First-principles data

compound	space group	system	method	remark	result
Sn2Co3	R-3m, no. 166	-	r2SCAN+SOC	-	magnetic anisotropy constant -0.40 MJ/m³; magnetic anisotropy energy -0.065 meV per magnetic atom
Al3PtSc2	P63/mmc, no. 194	-	r²SCAN	-	field gradient Vzz (Pt) 2.70 ×10²¹ V/m²; field gradient's asymmetry (Pt) 0.00
Ba3Ca2Sb3	P63/mcm	-	r2SCAN+rVV10	-	nearest neighbours (Ba–Sb) 3.38 Å; nearest neighbours (Ca–Sb) 3.49 Å
tetragonal NbAs(001) on top of B1 LaBi(100)	-	-	r2SCAN+rVV10	the work of separation and contact potential missed their lab checks	work of separation 0.80 J/m²; shortest distance across 2.98 Å; contact potential 0.66 eV
HgCu2O4	I41/amd, no. 141	-	r²SCAN	-	quadrupole coupling size (Hg) 191 MHz; highest NQR line (Hg) 95.5 MHz
Mg6Pd2Au	P42/mnm	-	r²SCAN	-	field gradient Vzz (Au) 11.4 ×10²¹ V/m²; field gradient's asymmetry (Au) 0.07; quadrupole coupling size (Au) 150 MHz; highest NQR line (Au) 75.1 MHz
IrSrNa2O4	I-4m2, no. 119	-	r²SCAN	-	field gradient Vzz (Ir) 56.3 ×10²¹ V/m²; field gradient's asymmetry (Ir) 0.00
Ba3TiSn2O9	P-3m1	holes	HSE06+SOC	-	highest power factor over relaxation time (300 K) 33 ×10¹⁰ W/(m K² s); highest power factor over relaxation time (600 K) 55 ×10¹⁰ W/(m K² s); highest power factor over relaxation time (900 K) 68 ×10¹⁰ W/(m K² s)
Ag2ZrSe2O6F2	Cmce, no. 64	vanadium on the zirconium site	r2SCAN with HSE06 band edges	-	transition level above valence band (+1/0) 0.76 eV; transition level below conduction band (+1/0) 3.00 eV; transition level above valence band (0/-1) 1.57 eV; transition level below conduction band (0/-1) 2.18 eV
Ir2TaTiY	I-4m2, no. 119	193Ir Mössbauer parameters	r²SCAN	-	quadrupole splitting (Ir) -2.90 mm/s; field gradient Vzz (Ir) -18.5 ×10²¹ V/m²; field gradient's asymmetry (Ir) 0.31
MgLa/InP(110) metal-semiconductor junction	-	-	r2SCAN with HSE06 band edges	this method failed its lab check	electron barrier 0.15 eV
Bi2PtPd8	Immm, no. 71	-	r²SCAN	-	field gradient Vzz (Pt) 2.35 ×10²¹ V/m²; field gradient's asymmetry (Pt) 0.06